First-principles data

Calculations on Ga on Sb's site in zinc-blende GaSb in F-43m (in its lowest form at each charge) with HSEsol (remark: not checked against measurements) yield an E(2-/-) - E_VBM of 0.18 eV, a d(ET − EV)/dp, -1/-2 level of 3 meV/GPa and a pressure coefficient of the energy separation from the (-1/-2) level up to the CBM of 139 meV/GPa. Calculations on a Sb_Ga center in zinc-blende GaP (M_tot = 0 μ_B at q = +2, M_tot = 1 μ_B at q = +1) with HISS (remark: this method missed its lab check) yield an E(+/2+) - E_VBM of 1.35 eV and an E_CBM - E(+/2+) of 1.19 eV. Calculations on a Pt_Mg center in ordered Mg₀.₇₅Cd₀.₂₅Te in P4̄3m, no. 215 (alloy with ordered site occupancies) with HSE06 hybrid DFT (remark: spin-orbit coupling matters here, and is left out; less sure for a partly filled d or f shell; a charge may not be stable; the host's gap may be too narrow) yield an E(2-/-) - E_VBM of 2.52 eV and an E_CBM - E(2-/-) of 0.23 eV. With DD-r2SCAN, we obtain for the V_N–Zn_Al complex in wurtzite AlN in P6₃mc, no. 186 (M_tot = 1 μ_B at q = +1, M_tot = 0 μ_B at q = 0) an E(0/+) - E_VBM of 2.05 eV and a donor ionization energy (0/+) of 4.59 eV. Calculations on a Mnᵢ center in ordered Ga₀.₁₂₅Al₀.₈₇₅N in Cm, no. 8 (alloy with ordered site occupancies) with DD-RSH-CAM (remark: a lower state may be missing; less sure for a partly filled d or f shell; a charge may not be stable; this method missed its lab check) yield an E(3+/4+) - E_VBM of 0.18 eV, an E_CBM - E(3+/4+) of 5.80 eV, an acceptor ionization energy (-/0) of 5.46 eV, an E_CBM - E(-/0) of 0.53 eV, an E(2-/-) - E_VBM of 5.55 eV and an E_CBM - E(2-/-) of 0.44 eV. Calculations on a H_Se center in rock-salt PbSe in Fm3̄m, no. 225 with DD-RSH-CAM + a hydrogenic model with r2SCAN's band mass (remark: spin-orbit coupling matters here, and is left out; this method missed its lab check) yield an E(0/+) - E_VBM of 0.54 eV and a donor ionization energy (0/+) of 0.00 eV. Experiment gives ZnS (phase not stated) a defect level above the valence band of 2.78 eV (for Cr, single acceptor (0/-), optical value). Calculations on Cr on Zn's site in zinc-blende ZnS in F-43m (net spin 4 μB at charge 0 and 5 μB at charge -1) with HSE06 hybrid DFT yield an acceptor ionization energy (-/0) of 2.69 eV and an E_CBM - E(-/0) of 0.69 eV. Calculations on the Oᵢ–Zn_Si complex in diamond cubic Si in Fd3̄m, no. 227 (M_tot = 1 μ_B at q = -1, M_tot = 0 μ_B at q = -2) with DD-r2SCAN (remark: the pair isn't bound at some charges) yield an E(2-/-) - E_VBM of 0.94 eV and an E_CBM - E(2-/-) of 0.20 eV. Calculations on the N_O–N_O complex in cubic Y₂O₃ in Ia3̄, no. 206 (ground-state structure at each charge state q) with DD-r2SCAN (remark: not checked against measurements) yield an E(2+/3+) - E_VBM of 2.13 eV, a d(ET − EV)/dp, +3/+2 level of -34 meV/GPa and a pressure coefficient of the energy separation from the (+3/+2) level up to the CBM of 63 meV/GPa. With r2SCAN+rVV10, we obtain for a vacancy of Pt beside an adatom of H in free-standing monolayer 1T-PtSe2 (remark: the same atoms are lower as another defect; such values missed their lab check) an E(0/+) - E_VBM of 0.63 eV, a donor ionization energy (0/+) of 0.94 eV and a vacuum-aligned ε(+1/0) of -5.32 eV. With r2SCAN meta-GGA, we obtain for a vacancy of Si next to interstitial F in 4H-SiC in P63mc (in its lowest form at each charge) (remark: the spin is unsure; its two charges lie on unlike sites or axes; not checked against measurements) an E(2-/-) - E_VBM of 2.25 eV, a d(ET − EV)/dp, -1/-2 level of 11 meV/GPa and a pressure coefficient of the energy separation from the (-1/-2) level up to the CBM of -8 meV/GPa. With HISS, we obtain for a Mo_Ge center in rutile GeO₂ in P4₂/mnm, no. 136 (M_tot = 0 μ_B at q = +2, M_tot = 1 μ_B at q = +1) (remark: this method missed its lab check) an E(+/2+) - E_VBM of 1.03 eV and an E_CBM - E(+/2+) of 4.01 eV.